Computed values

Within SevenNet-0 (machine-learned potential), In3GaP4 (space group P-43m) (on the lattice of In3GaAs4) is found to have a polycrystalline P-wave velocity of 4.185 km/s, a polycrystalline transverse sound velocity of 2.621 km/s and a Debye temperature derived from elastic moduli of 282.6 K.